Compound, Case, Method, Remark, Change in slab spin moment due to the molecular overlayer (ferromagnetic state) [μB per molecule]
clean nickel (111) surface, "ordered monolayer of the alkyne C12H5F17 (R-C≡CH → RCC* + ½ H2, R = 1H,1H,2H,2H-perfluorodecyl), molecular coverage 2.4 nm⁻², 1 per periodic cell", optB88-vdW on rev-vdW-DF2 geometries, not checked against measurements; uncertain by about 0.2 μB, -1.4